Computed values

Calculations on Ca₂LuO₆Sb [R-3] with r2SCAN yield a heat of formation of -2.93 eV/atom.